Computed values

formula; case; functional; remark; result
the aqueous cleavage of the Ge-O bond of Ge(GeH3)3-OGeH3 (a cluster model of germanium's native oxide) by HF2⁻; 3 further explicit waters, etchant at 1 mol/L, associative path; LC-ωPBE-D3(BJ)/SMD//B3LYP-D4; this method missed its lab check; "Δ‡G at 25 °C (greatest increase from the reactants or any preceding local minimum) 64.1 kJ mol⁻¹; log₁₀(k_TST/s⁻¹) per bond (25 °C, [etchant] = 1 M) 1.6"
H3O⁺-assisted cleavage of the Sn–O bond by HF in water for the Sn(OH)F2-OSn(OH)3 cluster model of SnO2; 3 further explicit waters, etchant at 1 mol/L, its parts already together, a path on which the metal first binds the new group; ωB97M-V/C-PCM//B3LYP-D4; "this method missed its lab check; the metal has fewer neighbors than in many solids, so may react far more easily than its film; the metal may hold too few waters; ωB97M-V's barriers on metals are below measured ones; forms with a further bridge, which can be much lower, were left out"; "Δ‡G at 25 °C (greatest increase from the reactants or any preceding local minimum) 60.6 kJ mol⁻¹; per-bond log10 TST rate (rate in s⁻¹) for 1 M preassociated etchant at T = 25 °C 2.2"
H3O⁺-assisted cleavage of the Si–Ge bond by HF in water for the SiH2(OH)-GeH3 cluster model of SiGe; 3 further explicit waters, etchant at 1 mol/L, its parts already together, an alternative to the lowest path found, associative path; r2SCAN-D4/SMD//B3LYP-D4; "this method missed its lab check; ωB97M-V's barriers for Ge and SiGe are far above those from measured etch rates"; Δ‡G at 25 °C (greatest increase from the reactants or any preceding local minimum) 99.0 kJ mol⁻¹
peracetic-acid-mediated oxidation of the Si-Si bond of Si(OH)3-Si(SiH3)(GeH3)2 (cluster model for SiGe) in water; 3 further explicit waters, etchant at 1 mol/L, multistep oxidation; ωB97M-V/C-PCM//B3LYP-D4; this method missed its lab check; "Δ‡G at 25 °C (greatest increase from the reactants or any preceding local minimum) 80.5 kJ mol⁻¹; log₁₀(k_TST/s⁻¹) per bond (25 °C, [etchant] = 1 M) -1.3"
oxidation of the Si–Ge bond in Si(GeH3)2(OH)-GeH3 (a cluster model of SiGe) by aqueous H2O2 in the presence of NH3; 3 further explicit waters, etchant at 1 mol/L, its parts already together, multistep oxidation; PBE0-D3(BJ)/SMD//B3LYP-D4; "this method missed its lab check; ωB97M-V's barriers for Ge and SiGe are far above those from measured etch rates"; "Δ‡G at 25 °C (greatest increase from the reactants or any preceding local minimum) 71.7 kJ mol⁻¹; per-bond log10 TST rate (rate in s⁻¹) for 1 M preassociated etchant at T = 25 °C 0.2"
hydrolysis of the Ge-H bond of Ge(GeH3)3-H (a cluster model of germanium) by water assisted by NH3 in aqueous solution; 3 further explicit waters, etchant at 1 mol/L, direct path with no adduct; ωB97M-V/SMD//B3LYP-D4; "this method missed its lab check; ωB97M-V's barriers for Ge and SiGe are far above those from measured etch rates"; "Δ‡G at 25 °C (greatest increase from the reactants or any preceding local minimum) 150.2 kJ mol⁻¹; log₁₀(k_TST/s⁻¹) per bond (25 °C, [etchant] = 1 M) -13.5; log10 of the dilute-limit bimolecular TST rate constant per bond in M⁻¹ s⁻¹ at 25 °C -13.5"
wet-etch scission of the Si-Si bond of the Si-rich SiN_x model cluster SiH(NH2)2-SiH3 by HF; 3 further explicit waters, etchant at 1 mol/L, associative path; r2SCAN-D4/SMD//B3LYP-D4; "this method missed its lab check; probably overstates the barrier, as another protonated group would leave first"; "Δ‡G at 25 °C (greatest increase from the reactants or any preceding local minimum) 51.3 kJ mol⁻¹; log₁₀(k_TST/s⁻¹) per bond (25 °C, [etchant] = 1 M) 3.8"
the aqueous cleavage of the Si-H bond of SiH(OH)2-H by OH⁻; 3 further explicit waters, etchant at 1 mol/L, associative path; ωB97M-V/C-PCM//B3LYP-D4; this method missed its lab check; "Δ‡G at 25 °C (greatest increase from the reactants or any preceding local minimum) 44.2 kJ mol⁻¹; log₁₀(k_TST/s⁻¹) per bond (25 °C, [etchant] = 1 M) 5.1"
Si–Si scission by aqueous NH4⁺/HF2⁻ in SiH2(OH)-SiH3 (Si cluster model); 3 further explicit waters, etchant at 1 mol/L, its parts already together, a second alternative to the lowest path found, associative path; LC-ωPBE-D3(BJ)/SMD//B3LYP-D4; this method missed its lab check; Δ‡G at 25 °C (greatest increase from the reactants or any preceding local minimum) 95.0 kJ mol⁻¹
Si(SiH3)3-H + F⁻ (aqueous Si-H cleavage, Si cluster model); 1 further explicit water, etchant at 1 mol/L, associative path; PBE0-D3(BJ)/SMD//B3LYP-D4; "this method missed its lab check; with so few waters the barrier may be far off"; "Δ‡G at 25 °C (greatest increase from the reactants or any preceding local minimum) 80.1 kJ mol⁻¹; log₁₀(k_TST/s⁻¹) per bond (25 °C, [etchant] = 1 M) -1.2"
aqueous-phase scission of the silicon–oxygen bond in Si(OH)2F-OSi(OH)3 (a molecular model for SiO2) by HF; 1 further explicit water, etchant at 1 mol/L, an alternative to the lowest path found, associative path; r2SCAN-D4/SMD//B3LYP-D4; this method missed its lab check; Δ‡G at 25 °C (greatest increase from the reactants or any preceding local minimum) 48.0 kJ mol⁻¹
Hf–O bond cleavage in HfF3-OHf(OH)3 (a cluster model of HfO2) by HF2⁻ in aqueous solution; 3 further explicit waters, etchant at 1 mol/L, an alternative to the lowest path found, a path on which the metal first binds the new group; PBE0-D3(BJ)/SMD//B3LYP-D4; "this method missed its lab check; the metal has fewer neighbors than in many solids, so may react far more easily than its film; the metal may hold too few waters; ωB97M-V's barriers on metals are below measured ones; forms with a further bridge, which can be much lower, were left out"; Δ‡G at 25 °C (greatest increase from the reactants or any preceding local minimum) 60.0 kJ mol⁻¹
the aqueous cleavage of the Ge-O bond of Ge(OH)3-OSiH3 (a cluster model of SiGe's oxide) by acid hydrolysis with H3O⁺; no further explicit waters, etchant at 1 mol/L, associative path; ωB97M-V/C-PCM//B3LYP-D4; "this method missed its lab check; with so few waters the barrier may be far off"; "Δ‡G at 25 °C (greatest increase from the reactants or any preceding local minimum) 46.7 kJ mol⁻¹; log₁₀(k_TST/s⁻¹) per bond (25 °C, [etchant] = 1 M) 4.6"
aqueous cleavage of the Si-O bond of Si(C(CH3)3)(OH)2-OSiH3 (a cluster model of a low-k film or a silane's monolayer) by HF with H3O⁺; 3 further explicit waters, etchant at 1 mol/L, its parts already together, associative path; ωB97M-V/C-PCM//B3LYP-D4; this method missed its lab check; "Δ‡G at 25 °C (greatest increase from the reactants or any preceding local minimum) 74.6 kJ mol⁻¹; per-bond log10 TST rate (rate in s⁻¹) for 1 M preassociated etchant at T = 25 °C -0.3"
aqueous-phase scission of the scandium–oxygen bond in ScCl2(H2O)-OSc(OH)2(H2O) (a molecular model for Sc2O3) by HCl; 3 further explicit waters, etchant at 1 mol/L, its parts already together, a path on which the metal first binds the new group; LC-ωPBE-D3(BJ)/SMD//B3LYP-D4; "this method missed its lab check; the metal has fewer neighbors than in many solids, so may react far more easily than its film; the metal may hold too few waters; ωB97M-V's barriers on metals are below measured ones; forms with a further bridge, which can be much lower, were left out"; "Δ‡G at 25 °C (greatest increase from the reactants or any preceding local minimum) 58.5 kJ mol⁻¹; per-bond log10 TST rate (rate in s⁻¹) for 1 M preassociated etchant at T = 25 °C 2.5"
aqueous cleavage of the Zn-O bond of Zn(OH)(H2O)2-OZn(OH)(H2O)2 (a cluster model of an oxide of In, Ga, Zn or Sn, such as IGZO or ITO) by acetic acid; 3 further explicit waters, etchant at 1 mol/L, an alternative to the lowest path found, a path on which the metal first binds the new group; PBE0-D3(BJ)/SMD//B3LYP-D4; "this method missed its lab check; the metal has fewer neighbors than in many solids, so may react far more easily than its film; the metal may hold too few waters; ωB97M-V's barriers on metals are below measured ones; forms with a further bridge, which can be much lower, were left out"; Δ‡G at 25 °C (greatest increase from the reactants or any preceding local minimum) 26.2 kJ mol⁻¹